Computed values

An O atom (bonded to 1 Ga and 2 Zn; 3.02 Å from the defect) at an O vacancy holding one H (charge +1; as H on metal; the missing O was bonded to 1 Ga and 2 Zn; nearest metals Ga at 1.9 Å, Zn at 2.0 Å, Zn at 2.3 Å, In at 3.0 Å and Ga at 3.4 Å) in amorphous indium gallium zinc oxide with an atomic ratio of In:Ga:Zn = 5:1:3 was studied in HSE06 on r2SCAN geometries (remark: such values missed their lab check; a learned potential made the glass), where its quadrupole coupling C_Q of ¹⁷O equals 5.60 MHz.